WC predicts that a (1 0 0)-oriented surface of tetragonal CaZn3Ga (I4mm) (4.2 Å thick film) has an average DOS within approximately ±0.2 eV of the Fermi level of 0.577 states/eV per atom.
vdW-DF3-opt2 gives a (0 1 0)-oriented surface of monoclinic Y3Cu4Zn2 (C2/m) (4.3 Å thick film) an average DOS within approximately ±0.2 eV of the Fermi level of 0.821 states/eV per atom.
DFT-r2SCAN gives a (11-20)-oriented surface of hexagonal Nb2CN (P-6m2) (6.0 Å thick film) an average DOS within approximately ±0.2 eV of the Fermi level of 0.587 states/eV per atom.
DFT-PBEsol gives a (1 1 0)-oriented surface of tetragonal Ba5Zn4Ga (P4/mmm) (5.6 Å thick film) (remark: doubtful) an average DOS within approximately ±0.2 eV of the Fermi level of 1.064 states/eV per atom.
r²SCAN+SOC predicts that tetragonal SrYGa4 (I-4m2) has an average DOS within approximately ±0.2 eV of the Fermi level of 0.523 states/eV per atom.
DFT-r2SCAN gives the (100) surface of Ba3In2Ge2 (Immm) (11.2 Å film) an average DOS within approximately ±0.2 eV of the Fermi level of 0.988 states/eV per atom.
r²SCAN+SOC gives the (110) surface of Sc3HfCu2 (P4/mmm) (9.0 Å film) an average DOS within approximately ±0.2 eV of the Fermi level of 1.023 states/eV per atom.
HSE12 predicts that a (10-10)-oriented surface of hexagonal Ta2Ni3Ge (P63/mmc) (8.4 Å thick film) has an average DOS within approximately ±0.2 eV of the Fermi level of 0.632 states/eV per atom.
DFT-r2SCAN gives a (1 1 0)-oriented surface of Heusler MgNi2Sb (6.5 Å thick film) an average DOS within approximately ±0.2 eV of the Fermi level of 0.712 states/eV per atom.
DFT-r2SCAN predicts that the (101) surface of Ba2RhPdGa (P4/nmm) (8.5 Å film) has an average DOS within approximately ±0.2 eV of the Fermi level of 0.545 states/eV per atom.
DFT-PBEsol gives a (10-11)-oriented surface of rhombohedral Pt2NiIn4 (R-3m) (3.6 Å thick film) an average DOS within approximately ±0.2 eV of the Fermi level of 0.438 states/eV per atom.
DFT (LDA) predicts that Ni2SnAs (Pmmn) has an average DOS within approximately ±0.2 eV of the Fermi level of 0.547 states/eV per atom.
DFT-HSE06 gives a (0 0 1)-oriented surface of tetragonal TiTaSn (I4/mmm) (21.9 Å thick film) an average DOS within approximately ±0.2 eV of the Fermi level of 0.374 states/eV per atom.
DFT-r2SCAN predicts that a (0 1 0)-oriented surface of orthorhombic NbVC (Pnma) (8.9 Å thick film) has an average DOS within approximately ±0.2 eV of the Fermi level of 0.491 states/eV per atom.
DFT (LDA) gives the (100) surface of BaCoRhGe2 (I-4m2) (4.1 Å film) an average DOS within approximately ±0.2 eV of the Fermi level of 0.714 states/eV per atom.
DFT-PBEsol predicts that the (110) surface of MoPAs (C2/m) (5.9 Å film) has an average DOS within approximately ±0.2 eV of the Fermi level of 0.605 states/eV per atom.
DFT-PBEsol predicts that a (0 1 0)-oriented surface of orthorhombic Au2Ag3 (Fdd2) (10.5 Å thick film) (remark: doubtful: a label or description may not fit the structure that was computed) has an average DOS within approximately ±0.2 eV of the Fermi level of 0.306 states/eV per atom.
DFT-PBEsol gives a (0 1 0)-oriented surface of monoclinic La6PSb5 (C2/m) (20.3 Å thick film) an average DOS within approximately ±0.2 eV of the Fermi level of 0.297 states/eV per atom.
optB88-vdW gives a (0 0 1)-oriented surface of cubic Nb4SbSe8 (F-43m) (15.8 Å thick film) an average DOS within approximately ±0.2 eV of the Fermi level of 0.477 states/eV per atom.
DFT-HSE06 predicts that a (1 1 0)-oriented surface of tetragonal NbRh2Al (P4/mmm) (6.1 Å thick film) has an average DOS within approximately ±0.2 eV of the Fermi level of 0.425 states/eV per atom.
r²SCAN+rVV10 predicts that the (110) surface of CrFeSb4 (P2/m) (11.1 Å film) has an average DOS within approximately ±0.2 eV of the Fermi level of 0.341 states/eV per atom, a DOS spin polarization near EF of -11.65 % and a maximum site-projected spin moment of 3.666 Bohr magnetons.
r²SCAN+D3(BJ) predicts that a 2D slab of rhombohedral InBi2Te4 (R-3m) (1L nanosheet) has an average DOS within approximately ±0.2 eV of the Fermi level of 0.474 states/eV per atom.
vdW-DF-cx predicts that the (100) surface of LaY2In (I-4m2) (4.8 Å film) has an average DOS within approximately ±0.2 eV of the Fermi level of 1.600 states/eV per atom.
DFT (LDA) predicts that a (1 0 0)-oriented surface of tetragonal BaPdInSn2 (I4mm) (4.8 Å thick film) (remark: doubtful) has an average DOS within approximately ±0.2 eV of the Fermi level of 0.531 states/eV per atom.